Simulation summary

ZrV₅CN₅ [P3m1, trigonal] ((0001) biaxial strain, ε = -1%) was studied in PBEsol, where its average DOS within approximately ±0.4 eV of the Fermi level equals 0.439 states/eV per atom, its E_strain equals 3.886 meV/atom and its average of the two in-plane principal stresses (tension taken as positive) equals -6.858 GPa.

RuIr₂NbO₈ [Cmm2, orthorhombic] was studied in revPBE, where its average DOS within approximately ±0.4 eV of the Fermi level equals 0.433 states/eV per atom, its spin polarization near EF equals -2.50 % and its largest local magnetic moment (spin contribution) equals 0.348 μB.

Within PBE, NbTi₅O₁₂ [C2/m, monoclinic] ((001) biaxial strain, ε = -0.8%) (remark: doubtful: the average over energy may be far from the value at the Fermi level itself, and can even change the other way) is found to have an average DOS within approximately ±0.4 eV of the Fermi level of 0.276 states/eV per atom.

Within r2SCAN, body-centered tetragonal indium is found to have an average DOS within approximately ±0.4 eV of the Fermi level of 0.455 states/eV per atom and a highest Gamma-point phonon wavenumber of the calculated cell of 90.47 cm⁻¹.

Within PBEsol, La₂Ni₄Zn₃Ge₃ [P6/mmm, hexagonal] (+2.4% equibiaxial strain in (0001), other strain components zero) is found to have an average DOS within approximately ±0.4 eV of the Fermi level of 0.577 states/eV per atom, an E_strain of 12.91 meV/atom and an average of the two in-plane principal stresses (tension taken as positive) of 5.127 GPa.

Within r²SCAN+rVV10, TiW₂NbS₈ [P3m1, trigonal] is found to have an average DOS within approximately ±0.4 eV of the Fermi level of 0.271 states/eV per atom.

V2RuCoSi2 [Pmn21] (+2.4% shear strain between [010] and [001]) was studied in WC, where its average DOS within approximately ±0.4 eV of the Fermi level equals 0.932 states/eV per atom, its E_strain equals 2.377 meV/atom and its shear stress equals 2.541 GPa.

AuAgSn₂ [P3m1, trigonal] was studied in PW91, where its average DOS within approximately ±0.4 eV of the Fermi level equals 0.371 states/eV per atom.

rock-salt cadmium selenide (initial structure: rock salt) was studied in LDA (remark: doubtful), where its average DOS within approximately ±0.4 eV of the Fermi level equals 0.199 states/eV per atom.

Within r2SCAN, Co₂RuO₄ [Imma, orthorhombic] (uniaxially strained by +2% along [010]) is found to have an average DOS within approximately ±0.4 eV of the Fermi level of 0.273 states/eV per atom, a spin polarization near EF of 41.40 % and a largest local magnetic moment (spin contribution) of 2.346 μB.

Within PBEsol+D3(BJ), Au2CuSn3 [Cm] (-3% biaxial strain in the (010) plane) is found to have an average DOS within approximately ±0.4 eV of the Fermi level of 0.364 states/eV per atom.

A freestanding sheet of CuO (copper(II) oxide) was studied in PBE, where its average DOS within approximately ±0.4 eV of the Fermi level equals 0.476 states/eV per atom and its average in-plane Young's modulus Y2D equals 78.10 N/m.

Within PBEsol, NbTiAl₁₀ [R3̄, rhombohedral] is found to have an average DOS within approximately ±0.4 eV of the Fermi level of 0.470 states/eV per atom.

Within LDA, W₃ReS₂Se₆ [P3m1, trigonal] is found to have an average DOS within approximately ±0.4 eV of the Fermi level of 0.236 states/eV per atom.

Within PBEsol, RuGe₂ [Cmce, orthorhombic] (+2% equibiaxial strain in (001), other strain components zero) is found to have an average DOS within approximately ±0.4 eV of the Fermi level of 0.622 states/eV per atom, an E_strain of 12.56 meV/atom and an average of the two in-plane principal stresses (tension taken as positive) of 6.129 GPa.

Within PBE, HfCd₂ [P6₃/mmc, hexagonal] ((0001) biaxial strain, ε = -1%) is found to have an average DOS within approximately ±0.4 eV of the Fermi level of 0.953 states/eV per atom, an E_strain of 2.094 meV/atom and an average of the two in-plane principal stresses (tension taken as positive) of -1.791 GPa.

Within rev-vdW-DF2, InAu₃O₂ [Pmma, orthorhombic] is found to have an average DOS within approximately ±0.4 eV of the Fermi level of 0.195 states/eV per atom.

Within r2SCAN, Cu₂SnS₃ (dicopper tin trisulfide) [Cm, monoclinic] (uniaxially strained by +1% along [100]) is found to have an average DOS within approximately ±0.4 eV of the Fermi level of 0.325 states/eV per atom, an E_strain of 0.309 meV/atom and a stress along the uniaxial loading direction (positive for tension) of 0.554 GPa.

KLaCrO₄ [Cmmm, orthorhombic] (ferromagnetic) was studied in PBE, where its average DOS within approximately ±0.4 eV of the Fermi level equals 0.365 states/eV per atom, its spin polarization near EF equals 99.06 % and its largest local magnetic moment (spin contribution) equals 2.253 μB.

Within PBEsol, Fe₂PtPd [P4/mmm, tetragonal] (ferromagnetic) is found to have an average DOS within approximately ±0.4 eV of the Fermi level of 0.746 states/eV per atom, a spin polarization near EF of -44.01 % and a largest local magnetic moment (spin contribution) of 2.862 μB.

W₃MoGeSi₇ [Pm, monoclinic] was studied in vdW-DF-cx, where its average DOS within approximately ±0.4 eV of the Fermi level equals 0.136 states/eV per atom.

Within LDA, ZrSn₃Se₅Te₃ [P3m1, trigonal] (fixed ZrPt₃Se₅Te₃ cell) (remark: doubtful: the average over energy may be far from the value at the Fermi level itself, and can even change the other way) is found to have an average DOS within approximately ±0.4 eV of the Fermi level of 0.428 states/eV per atom.

Within PBEsol, Si₁₁C [Cm, monoclinic] (+4.5% [010]/[001] shear strain) is found to have an average DOS within approximately ±0.4 eV of the Fermi level of 0.098 states/eV per atom, an E_strain of 6.697 meV/atom and a shear stress of 2.599 GPa.

Ni₅AuZn₆ [Pmmm, orthorhombic] ((100) biaxial strain, ε = +3%) was studied in PBEsol, where its average DOS within approximately ±0.4 eV of the Fermi level equals 0.397 states/eV per atom, its E_strain equals 7.287 meV/atom and its average of the two in-plane principal stresses (tension taken as positive) equals 2.673 GPa.